FeIn11Mo12O48 [Cmmm] by r²SCAN+U → bulk modulus 209 GPa
Zr2Ni3Si4 [Cmce] by r²SCAN → bulk modulus 184 GPa
NaMgF3 [Cmcm] by r²SCAN+U, scaled to measurement → energy of Mn²⁺'s emission from r2SCAN+U 1.96 eV
Ni5Pt2 [Cmmm] by r²SCAN → largest atomic moment 0.94 μB, magnetisation 0.69 T, size of the spin polarisation at Fermi level 78 %, lead of parallel spins over the best other order 19 meV per magnetic atom
Zr3O3N2 [Cmcm] by a search for surface states (r²SCAN) (remark: may differ on a face or cut of like energy) → computed reach of empty surface states into the gap 0.00 eV, computed reach of filled surface states into the gap 0.21 eV, computed part of the gap that surface states fill 0.21 eV
La3CuSiS7 [P63], (10-11) slab by r²SCAN+rVV10 → surface energy 0.94 J/m2
YTaRu2 [Fm-3m], (311) slab by r²SCAN → surface energy 2.20 J/m2
ZrFe3 [P63/mmc] by r²SCAN → largest atomic moment 2.57 μB, magnetisation 1.32 T, size of the spin polarisation at Fermi level 68 %